Within DFT (PBE), the (11-20) surface of WSiC2 in R3m (7.8 Å film) is found to have a mean nearest-neighbor separation of 1.897 Å, a height difference between the highest and lowest nuclei in the film of 6.526 Å and a closest atom–atom distance of 1.807 Å.
Within HSE06@PBE, InAlO3 in R-3 is found to have a calculated maximum gap around the Fermi energy of 4.272 eV and a calculated energy gap between occupied and unoccupied states of 4.272 eV.
The (001) facet of niningerite (magnesium sulfide) (12.9 Å film) was studied in DFT (PBEsol), where its mean nearest-neighbor separation equals 2.551 Å, its height difference between the highest and lowest nuclei in the film equals 10.51 Å and its closest atom–atom distance equals 2.495 Å.
Within DFT (PBEsol), the neutral point defect Hf_i in Hf3N4 (hafnium(IV) nitride) in Fd-3m, cubic (28-atom cell, N-rich) is found to have an E_f of 7.07 eV.